First-principles data

Q: What does ωB97X-D3(BJ) give for the ligand-exchange pathway from PtH3F3 + AlH3 to PtH4F2 + AlH2F in the gas phase (remark: a species has a lower, rearranged form; a species is a high-lying triplet, not what would really form)?
A: The reaction entropy change ΔS at 298 K and a pressure of 1 bar is 17.7 J/(mol K) and the zero-point energy correction to the reaction enthalpy is -2.0 kJ/mol.

Task: estimate the r²SCAN+rVV10 result for a freestanding (0001)-oriented film of wurtzite ZnO (P63mc, 7 cation layers thick) (adsorption of OH⁻ at the positive polar face and H⁺ at the opposite face, each at an areal density of 2 per 36 Å², 2×2 cell) (remark: not checked against measurements; sensitive to the arrangement of H; the k-mesh can miss a band edge).
Answer: depth of the bulk conduction band minimum below the vacuum level of the positive polar face 3.19 eV and depth of the bulk conduction band minimum below the vacuum level of the negative polar face 3.60 eV

Q: What does RPBE give for diffusion of the pair of substitutional Fe and a vacancy on Ti sites along the Σ3 (112)[1-10] symmetric tilt grain boundary in rock-salt TiN (remark: not checked against measurements)?
A: The diffusion barrier along [1-10] is 2.27 eV, the diffusion barrier along [11-1] is 3.64 eV, the lowest-direction migration energy relative to bulk is -0.51 eV and the migration barrier in the easiest direction minus the bulk's, plus the segregation energy is -1.95 eV.

Task: estimate the PBEsol on HSE06 geometries result for a substitutional beryllium impurity at the silicon site paired with a substitutional vanadium impurity at the silicon site in 4H-silicon carbide (P63mc) (4H polytype, charge 0, spin 1/2, on the hexagonal site of Si and the quasi-cubic site of Si, about C1 symmetry, nucleus: C with 3 Si at 1.86 Å, with the most spin).
Answer: isotropic HFCC for ¹³C 43.1 MHz, anisotropic ¹³C HFC A_aniso (A∥ = A_iso + 2A_aniso) 37.1 MHz and integrated spin magnetization in the atom's Voronoi volume 0.405 electrons

Task: estimate the r²SCAN+rVV10//rev-vdW-DF2 result for Al(CH3CH(CH2)CH3)3 adsorbed on Al/Sc-terminated Al3Sc(111) precovered with 6.9 Cl per nm² (2.03 nm² cell) (remark: the same calculation in rev-vdW-DF2 missed its lab check on clean surfaces).
Answer: adsorption energy E_ads (negative = bound) -0.88 eV

Task: estimate the DFT (PBEsol) result for the band of the umbrella of CH3 bonded to Si (one mode per cell) at the reacting site after the step SiHMe3 → SiMe3* + H* on bare Ru(0001) (1.0 nm² cell) (remark: not checked against measurements; the product may have lower forms).
Answer: out-of-plane IR intensity per cell 2.1 km/mol

Q: What does r²SCAN + a Boltzmann size-effect model give for LuCu2 (Imma) ((101) top surface, current in that plane and perpendicular to [11-1], single crystal with fully diffuse surfaces) (remark: not checked against measurements; its bulk resistivity comes from a calculation that missed its lab check)?
A: The thin-film resistivity at 295 K and 5 nm thickness is 33.2 μΩ·cm, the thin-film resistivity at 295 K and 10 nm thickness is 27.5 μΩ·cm and the thin-film resistivity at 295 K and 20 nm thickness is 24.6 μΩ·cm.

Task: estimate the HSE06 hybrid DFT result for a magnesium–copper defect pair (Mg(Si)–Cu(i)) in α-quartz silica (P3221) (charge +2, spin 3/2, about C1 symmetry, nucleus: O with 1 Si at 1.63 Å, 1 Cu at 1.85 Å and 1 Mg at 1.92 Å, 3.13 Å from the atom with the most spin).
Answer: smallest-magnitude principal value of the ¹⁷O hyperfine tensor -5.72 MHz, principal component of A(¹⁷O) with the second-largest magnitude -6.51 MHz, principal component of A(¹⁷O) with the largest absolute value -19.7 MHz and core-polarisation term of the isotropic ¹⁷O HFCC 3.94 MHz

Q: What does rev-vdW-DF2 give for Si2H6 on Cl-precovered (5.7 nm⁻²) Ni-terminated δ-Ni2Si(100), b<a<c (slab cell with a surface area of 1.05 nm²) (remark: this method missed its lab check on clean surfaces; the layer rearranges into a higher form than its reference, and a lower one may exist; it may split as it lands)?
A: The adsorption energy E_ads (negative = bound) is -1.52 eV and the E_ads − E_ads(clean surface), positive if weaker is 1.48 eV.

Q: What does r²SCAN+rVV10 give for a surface Ir atom (bonded to H and 9 Ir; level with the adsorbate-free surface's top heavy atom; one of 2 alike) beside reacted dicobalt hexacarbonyl tert-butylacetylene (split into C10H9Co2O4 (on Ir), 2 × CO (on Ir) and H (on Ir)) on bare Ir(111) (coverage 0.63 per nm²) (remark: other products may be lower)?
A: The bond length d(Ir-H) is 1.94 angstrom, the minimum bond distance r_min(Ir–Ir) is 2.66 angstrom and the maximum Ir–Ir bond length is 2.78 angstrom.

Q: What does G0W0@ωB97X-D3(BJ)//ωB97X-D3(BJ) give for gaseous AsMe2(OiPr) (name: isopropoxydimethylarsine) (remark: not checked against measurements)?
A: The negative of the energy of occupied level 14 relative to vacuum, counted from the highest, degenerate levels grouped is 22.3 eV, the negative of the energy of occupied level 15 relative to vacuum, counted from the highest, degenerate levels grouped is 23.2 eV, the negative of the energy of occupied level 16 relative to vacuum, counted from the highest, degenerate levels grouped is 24.5 eV and the negative of the energy of occupied level 17 relative to vacuum, counted from the highest, degenerate levels grouped is 30.3 eV.

Q: What does TASK give for an N vacancy with added S near the interface of SiO2 on Si3N4 (1.1 Å into the amorphous SiO2 from interface 1) (remark: one site in one model; a metastable level in HSE06; the same calculation in HSE06 missed its lab check)?
A: The thermodynamic transition level ε(+1/0) relative to the valence band maximum of amorphous Si3N4 is 2.42 eV and the thermodynamic transition level ε(0/-1) relative to the valence band maximum of amorphous Si3N4 is 2.31 eV.

Q: What does r2SCAN meta-GGA give for Ir on Al's site in InAlP2 (P-4m2)?
A: The distance between Ir and its nearest neighbor P in the +1 charge state is 2.30 angstrom and the displacement of Ir from the lattice site in charge state +1 is 0.09 angstrom.

Q: What does DFT (PBEsol) give for ZrO2, tetragonal, S.G. P42/nmc, 6.25% of cation sites occupied by Sn (0% biaxial strain relative to the polar phase's (001) plane, lowest-energy orientation for this phase, one Zr30Sn2O64 SQS cell) (remark: the same calculation in r2SCAN+rVV10 missed its lab check)?
A: The mean static relative permittivity at constant strain is 59.8, the out-of-plane static permittivity at fixed strain, fourfold axis in plane is 83.5, the ε_min^S (static, smallest principal value) is 19.4, the intermediate principal value of the clamped static dielectric tensor is 68.4 and the highest principal static k value at fixed strain is 91.6.

Task: estimate the PBEsol ΔSCF on HSE06 geometries result for an N atom (bonded to 1 H at 1.02 Å and 2 Si at 1.71 to 1.75 Å; 3.2 Å from the defect's centre; 2.2 Å into the amorphous Si3N4 from the interface at the N face (000-1) of GaN) at an N vacancy (charge +3; 5.3 Å into the amorphous Si3N4 from the interface at the N face (000-1) of GaN) in a stack of Si3N4/GaN structure with polar interfaces (remark: atoms' shifts narrowly missed their lab check; one small model of the interface; includes a wider rearrangement of the stack).
Answer: N 1s binding energy shift with respect to the same atom without the defect 0.50 eV, initial-state contribution to the N 1s core-level shift relative to the same atom without the defect 0.25 eV and N 1s chemical shift due to final-state effects, relative to the same atom in the defect-free system 0.25 eV

Q: What does DD-PBE0 on HSE06 geometries give for an yttrium–hydrogen defect pair (Y(Hf)–H(i)) in polar orthorhombic hafnium oxide (Pca21) (charge -1, spin 1/2, about C1 symmetry, nucleus: Hf with 7 O at 2.03 to 2.26 Å, 4.35 Å from the atom with the most spin) (remark: this charge is never the stable one; the electron may be partly the host's own)?
A: The integrated spin magnetization in the atom's Voronoi volume is 0.006 electrons.

Q: What does r2SCAN meta-GGA give for an O atom (neighbours Zn at 1.94 Å (which has 4 O), Zn at 2.08 Å (4 O), Zn at 2.09 Å (4 O), In at 2.18 Å (5 O); 2.6 Å from the defect) at interstitial H (charge -1; as H on metal; nearest metals Zn at 1.7 Å, Zn at 1.8 Å, Zn at 2.8 Å, Zn at 3.1 Å and In at 3.5 Å) in amorphous In-Zn oxide (In:Zn = 1:1) (remark: not checked against measurements; a learned potential made the glass; usually not the lowest form at this charge; without the cell's charged background, about 0.2 eV higher per unit of positive charge; with the core hole its sign may differ)?
A: The O 1s BE shift (initial state only) vs. mean O BE of the defect-free film is -0.50 eV and the O 1s BE shift (initial state only, same atom, defective minus pristine) is -0.58 eV.

Task: estimate the r2SCAN meta-GGA result for Cu substituting for Ni at the coincidence interface of Si-terminated NiSi2(111) with N-terminated TiN(111) (one solute atom per 0.88 nm², matched at 7:12 surface cells, rotated by 10.9°, TiN strained by -2.8% and -2.8%) (remark: this method missed its lab check; an idealized interface, with no sites tried inside the TiN; the conductor would break within itself first; the fracture surfaces are metastable).
Answer: free-surface minus interface segregation energy per solute atom (Rice-Wang, negative = embrittling), with the solute on the NiSi2 fracture surface -0.55 eV and solute-induced change in the work of separation per unit area, with the solute left on the NiSi2 fracture surface -0.10 J/m^2

Task: estimate the r²SCAN+rVV10 result for the etch step (*P)2(*PF)GaF → the surface without it + GaF(g) (GaF leaving; once the site has reacted with 1 F2) on bare (110) facet of GaP (1.25 nm² slab cell) (remark: a structure isn't fully relaxed; it's only for a move to another site; its electronic state is in doubt; the saddle may be that of another motion).
Answer: Bader charge of the reacting Ga at the TS 0.99 e

Q: What does r2SCAN meta-GGA give for TiAl (P4/mmm) (L10 structure, in tension along [110], other stresses relaxed) (remark: past the first instability in r2SCAN)?
A: The transverse strain along [001] at 7.5% tensile strain is -3.7 %, the transverse strain along [001] at 10% tensile strain is -5.2 %, the transverse strain along [001] at 12.5% tensile strain is -6.8 %, the transverse strain along [001] at 13.9% tensile strain is -7.8 %, the transverse strain along [001] at 15% tensile strain is -8.5 % and the transverse strain along [001] at 15.6% tensile strain is -9.0 %.

Task: estimate the r²SCAN on r²SCAN+rVV10 geometries result for reacted SiCl4 (split into Cl3Si (on Pd) and Cl (on Pd)) on pristine palladium (111) substrate (coverage = 0.95/nm2) (remark: other products may be lower).
Answer: Φ_(surface+adsorbate) 5.64 eV

Q: What does r²SCAN ΔSCF on r²SCAN+rVV10 geometries give for an O atom (in Cl3OW; bonded to W, and to Co of the surface) of reacted WOCl4 (split into Cl3OW (on Co) and Cl (on Co)) on pristine cobalt (0001) substrate (coverage = 1.19/nm2) (remark: its lab check passed, but had no case like this; other products may be lower)?
A: The BE(O 1s) relative to the Fermi edge with single-line experimental calibration is 530.18 eV.

Q: What does LAK on r²SCAN geometries give for an O atom (bonded to 1 Ga and 3 Zn at 1.85 to 2.15 Å) in gallium zinc oxide (amorphous, 1 Ga per 2 Zn) (quenched, defect-free, sample ID 3) (remark: such values missed their lab check; a learned potential made the glass)?
A: The ¹⁷O QCC (C_Q) is -2.34 MHz.

Q: What does ωB97M-V//ωB97X-D3(BJ) give for the gas-phase oxidative addition of GeH4 to Pt(CH2CHCH2)2 to form PtH(CH2CHCH2)2(GeH3) (remark: this method missed its lab check on activation energies)?
A: The activation enthalpy ΔH‡ at 298 K for the singlet pathway from isolated reactants is 30.3 kJ/mol.